{"compound": "amorphous InGaZnO4", "system": "In atom (with a share of the trapped electrons; neighbours O at 2.15, 2.20 and 2.22 Å; nearest metal In at 2.85 Å; 2.95 Å from the defect) at interstitial H (charge -1; as a hydroxyl; nearest metals Ga at 2.7 Å, In at 2.8 Å, In at 2.8 Å, Zn at 2.9 Å and In at 2.9 Å)", "method": "LAK ΔSCF on r2SCAN geometries", "remark": "not checked against measurements; a learned potential made the glass; it may ionize in a larger cell; metals trap two of the electrons, and in HSE06 such forms are almost never as stable as charge +1; without the cell's charged background, about 0.2 eV higher per unit of positive charge", "In 3d BE shift vs. mean In BE of the defect-free film [eV]": -0.87}
{"compound": "tetragonal (P42/nmc) HfO2 with Sn on 6.25% of the cation sites", "system": "stress-free, one quasi-random Hf30Sn2O64 cell", "method": "HSE06 on r2SCAN+rVV10 geometries", "remark": "not checked against measurements", "theoretical band-gap energy (counting any defect levels) [eV]": 5.89}
{"compound": "Si3Ge (space group P-4m2) in which In replaces 2.08% of the Ge atoms (2.5×10²⁰ cm⁻³)", "system": "ordered alloy, periodically repeated neutral dopants, lattice constants fixed at the undoped r2SCAN values, no SOC", "method": "r²SCAN", "remark": "not checked against measurements", "number of free holes contributed by each dopant atom": 1}
{"compound": "hydrogenated amorphous SiC with 42 atomic percent hydrogen (simulated as Si40C44H60)", "system": "reaction Si-C + H2 → Si-H + H-C of one molecule with one Si-C bond, at one 1.89 Å bond picked as typical, with the attacked Si bonded to 4 C, and the leaving C to 2 H and 2 Si at angles of 105°, 107° and 115° to the bond, with the molecule beside it, before it reacts", "method": "r2SCAN+rVV10", "remark": "the glass is a bond-switching model", "atoms-in-molecules (AIM) charge on the Si undergoing attack [e]": 2.75, "partial charge (Bader) on the leaving C [e]": -1.41, "QTAIM charge of the molecule's attacking H atom [e]": -0.02, "Bader charge q(H) of the transferred atom [e]": 0.00}
{"compound": "the gas-phase reaction Si(CH3)3(OCH3) + SiH3NHSiH3 → Si(CH3)3(N(SiH3)2) + CH3OH", "system": "second reactant: a molecular model of an imide bridge; surface modeled: silicon nitride", "method": "transition-state theory with Eckart tunneling on PBE0-D3(BJ)//ωB97X-D3(BJ)", "remark": "not checked against measurements", "decadic logarithm of the reaction rate constant in cm³ per molecule per second at 100 °C in the high-pressure limit": -37.4, "decadic logarithm of the reaction rate constant in cm³ per molecule per second at 200 °C in the high-pressure limit": -33.0, "decadic logarithm of the reaction rate constant in cm³ per molecule per second at 300 °C in the high-pressure limit": -30.0, "decadic logarithm of the reaction rate constant in cm³ per molecule per second at 400 °C in the high-pressure limit": -27.9}
{"compound": "Si-terminated IrSi(011) slab (axes b < a < c) carrying adsorbed SiH2I2", "method": "rev-vdW-DF2", "remark": "this method missed its lab check on binding energies; some starts fell apart, so it may be short-lived", "free energy of adsorption with harmonic vibrational contributions at 200 °C and 10 Pa [eV]": 0.52, "free energy of adsorption with harmonic vibrational contributions at 300 °C and 10 Pa [eV]": 0.77, "free energy of adsorption with harmonic vibrational contributions at 400 °C and 10 Pa [eV]": 1.02}
{"compound": "gaseous In(NCO)2", "system": "name: bis(isocyanato)indium", "method": "binary-encounter-Bethe (BEB) theory on Hartree-Fock orbitals with an ωB97M-V threshold", "remark": "not checked against measurements", "Maxwellian-averaged ionization rate coefficient at an electron temperature of 2 eV [m³/s]": 2e-16, "Maxwellian-averaged ionization rate coefficient at an electron temperature of 3 eV [m³/s]": 1.6e-15, "Maxwellian-averaged ionization rate coefficient at an electron temperature of 5 eV [m³/s]": 1.1e-14, "Maxwellian-averaged ionization rate coefficient at an electron temperature of 10 eV [m³/s]": 6.5e-14}
{"compound": "gaseous GeH(vinyl)⁻", "system": "doublet, anion of: hydrido(vinyl)germanium", "method": "ωB97X-D3(BJ)", "Hirshfeld atomic charge of Ge [e]": -0.41, "Hirshfeld charge q of the H atom bonded only to the central Ge [e]": -0.16, "net Hirshfeld charge of the vinyl fragment [e]": -0.42, "Hirshfeld atomic spin population of germanium": 0.77, "Hirshfeld spin population of the monatomic H ligand on the central Ge": 0.03, "Hirshfeld ρ_spin(vinyl)": 0.20}
{"compound": "hydroxylated (-111) surface of monoclinic HfO2 with 2.3 terminal OH/nm² and 2.3 bridging OH/nm²", "system": "band of the bend of CH bonded to two C (mixed with the C-C stretch of CH bonded to two C; skeletal bend at C bonded to two C and N; the 2nd highest in wavenumber of 9 such; one mode per cell) at the reacting site after the step OH* + aniline → NHPh* + H2O, computational cell 1.3 nm² in area", "method": "rev-vdW-DF2", "remark": "such values missed their lab check in r2SCAN+rVV10; the product may have lower forms", "ν̃_harm [cm^-1]": 1435}
{"compound": "Σ5 (110)/(7-10)[001] asymmetric tilt grain boundary in bcc Ta", "method": "GGA-PBEsol", "remark": "not checked against measurements; may depend on the cell's size", "work of separation per unit area [J/m²]": 3.85}
{"compound": "Mo(N(CH3)2)3(NH) adsorbed on Mo/N-terminated β-Mo2N(001)", "method": "RPBE//rev-vdW-DF2", "remark": "the same calculation in rev-vdW-DF2 missed its lab check", "formation energy taking Mo(s), CH4(g), NH3(g) and H2(g) as the reference states [eV]": 6.55}
{"compound": "Si(CH3)3 adsorbed on Ru(0001)", "method": "rev-vdW-DF2", "remark": "this method missed its lab check", "formation energy E_f with respect to gaseous CH4, SiH4 and H2 [eV]": -0.53}